Simulation summary

formula  space group  system  functional  remark  result
hydrogenated amorphous silicon carbonitride (SiCN:H) with 39% H (modelled as Si36N22C28H54)  -  reaction Si-N + H2 → Si-H + H-N of one molecule with one Si-N bond, at one 1.75 Å bond picked for a low transition state, with the attacked Si bonded to 2 N and 2 C, and the leaving N to 1 H and 2 Si at angles of 108° and 115° to the bond, in the product  r2SCAN+rVV10  the glass is a bond-switching model; the attacked bond doesn't fully break  Bader charge on Si at the site of attack 2.85 e; net Bader charge on the departing N -1.72 e; Bader charge q of the attacking H from the incoming molecule -0.69 e; Bader effective charge of the H atom that undergoes transfer 0.43 e
4H-SiC  P63mc  F on C's site next to interstitial F, 4H polytype, charge +2, on the C site with 4 Si at 1.89 Å, atom: F with 2 Si at 1.76 to 1.80 Å and 1 F at 2.03 Å, part of the defect  PBEsol ΔSCF on r2SCAN geometries  such values missed their lab check, which had only other elements  F 1s core-level binding energy shift relative to substitutional F on the C site in charge state +1 0.53 eV
H_i defect in amorphous In-Ga oxide, cation ratio In:Ga = 3:1  -  charge -1, with H bonded to Ga at 1.54 Å, and 2.46 Å from the nearest O  r2SCAN  a learned potential made the glass; this method's wavenumbers just missed their lab check  highest harmonic vibrational frequency of H 2047 cm-1; net charge on H by Bader partitioning -0.37 e
coherent epitaxial Al film on V(100)  -  -  r2SCAN+rVV10  -  ε<sub>∥</sub> vs. own fcc (100) (+ tensile, − compressive) 5.5 %
hydroxylated α-Al<sub>2</sub>O<sub>3</sub> (0001) facet with bridge-bonded OH at a surface concentration of 15.3/nm²  -  Ru atom (in C7H9Ru; bonded to 5 C, and to 3 O of the surface) of the adsorbed product of the step O-H* + Ru(EtCp)2 → O-Ru(EtCp)* + EtCpH, coverage 0.73 per nm²  r2SCAN+rVV10  the product may have lower forms  distance from Ru to its nearest bonded C neighbour 2.09 angstrom; longest Ru–C bond 2.15 angstrom; minimum Ru–O bond distance to the substrate 2.06 angstrom; longest adsorbate–surface Ru–O bond 2.25 angstrom; perpendicular height above the outermost heavy atom of the adsorbate-free substrate 1.6 angstrom
glassy Ga<sub>2</sub>O<sub>3</sub>  -  O atom (bonded to 3 Ga; 3.25 Å from the defect) at interstitial H (charge -1; as H on metal; nearest metals Ga at 1.6 Å, Ga at 2.3 Å, Ga at 2.6 Å, Ga at 2.7 Å and Ga at 3.1 Å)  r2SCAN  such values missed their lab check; a learned potential made the glass; usually not the lowest form at this charge; includes a lasting rearrangement of the glass  oxygen-17 quadrupolar coupling C_Q 4.85 MHz; η<sub>Q</sub> 0.60
Pt-substituted NiAl(110) (one Al replaced in the terminating Al/Ni plane)  -  -  RPBE on rescaled rev-vdW-DF2 geometries  the same calculation in rev-vdW-DF2 missed its lab check on pure metals  formation energy of substitutional Pt on the Al site (referenced to the elemental solids) 0.58 eV; segregation energy relative to the equivalent site 4.2 Å below the surface (negative if this site is favored) 0.01 eV
aqueous conversion of [Ti(SO4)2(H2O)4] (pentagonal bipyramidal, singlet, ligand bound by 3 sulfuryl O) to [Ti(SO4)2(H2O)4] (octahedral, singlet, ligand bound by 2 sulfuryl O)  -  ligand, in any protonation state: sulfate  LC-ωPBE-D3(BJ)/SMD//B3LYP-D4 with no outer waters  not checked against measurements  standard Gibbs energy change at 25 °C -0.8 kJ/mol
isolated system of one neutral hafnium atom and one neutral gold atom  -  lowest electronic state found, the interaction energy over the bare nuclei's repulsion  scalar-relativistic r2SCAN  not checked against measurements  V(r)/[Z₁Z₂e²/(4πε₀r)] at a separation of 1 Å 0.00363
SiF(a) → F(a) + Si(a) on the NiSi<sub>2</sub>(111) surface terminated by Si  -  -  rev-vdW-DF2  this method missed its lab check  reaction barrier measured from the adsorbed reactant 0.45 eV
gas-phase ion-pair formation e⁻ + GaMe2(GeH3) → GaMe(GeH3)⁺ + CH3⁻ + e⁻  -  -  ωB97M-V//ωB97X-D3(BJ)  not checked against measurements  minimum energy thermochemically required for the reaction at 0 K 9.09 eV
B2 adsorbed on Si-terminated CoSi2(111)  -  -  rev-vdW-DF2  -  q<sub>ads</sub> (Bader) -1.66 e; work function shift on adsorption at 1 adsorbate per 1.12 nm² -0.24 eV; maximum harmonic vibrational wavenumber of the adsorbate 1104 cm-1
gaseous Ga(OH2)⁺  -  singlet, cation of: aquagallium  ωB97X-D3(BJ)  -  ZPE 0.639 eV
Rh(acac)(cod) adsorbed on Rh(111) precovered with 10.2 Si per nm²  -  1.57 nm² cell, acac: acetylacetonate, cod: 1,5-cyclooctadiene  r2SCAN+rVV10//rev-vdW-DF2  the same calculation in rev-vdW-DF2 missed its lab check on clean surfaces; a bond is so stretched that an adsorbate may be little more than its pieces; an adsorbed state may be short-lived; the slab's lower magnetic state isn't used  adsorption energy E<sub>ads</sub> (negative = bound) -4.28 eV
e + MnBr(CO)<sub>4</sub> → CO + MnBr(CO)<sub>3</sub>+ + 2e (dissociative ionization, gas phase)  -  -  PBE0-D3(BJ)//ωB97X-D3(BJ)  not checked against measurements  minimum energy thermochemically required for the reaction at 0 K 8.30 eV
AlMeCl2 adsorbed on bare W(110)  -  coverage 0.88 per nm², reacted: split into AlCH3 (on W) and 2 × Cl (on W), 2 Al-Cl bonds opened  r2SCAN+rVV10  this method missed its lab check; counts from the monomer, though the vapour can be largely dimers; other products may be lower  reaction energy for chemisorption from the gas, with reaction at the surface (negative = exothermic) -3.61 eV